Compound & Symmetry & Case & Functional & Remark & Isotropic ³¹P hyperfine coupling a [MHz] & Axial ³¹P hyperfine coupling b (A∥ = a + 2b) [MHz] \\
\hline
zinc-blende InP & F$\bar{4}$3m & P-on-In antisite defect complexed with a P-on-In antisite defect, charge -1, spin 1/2, about C1 symmetry, nucleus: P with 3 P at 2.22 to 2.26 Å, part of the defect, 4.81 Å from the atom with the most spin & hybrid DFT (HSE06) & this charge is never the stable one; rough, as it's sensitive to the k-mesh; the isotropic part lacks core polarization & -7.91 & 2.59 \\
zinc-blende GaP & F$\bar{4}$3m & Cr substitutional on Ga, charge -2, spin 5/2, about Td symmetry, nucleus: P with 4 Ga at 2.35 to 2.36 Å, 9.74 Å from the atom with the most spin, mean of 12 alike & hybrid DFT (HSE06) & the isotropic part lacks core polarization & 1.55 & 0.09 \\
4H-SiC & P6$_{3}$mc & P substitutional on C complexed with a Sc substitutional on Si, 4H polytype, charge +1, spin 1/2, on the quasi-cubic site of C and the quasi-cubic site of Si, about Cs symmetry, nucleus: P with 3 Si at 2.14 to 2.16 Å and 1 Sc at 2.43 Å, part of the defect, 3.32 Å from the atom with the most spin & hybrid DFT (HSE06) & the isotropic part lacks core polarization & -0.61 & 2.95 \\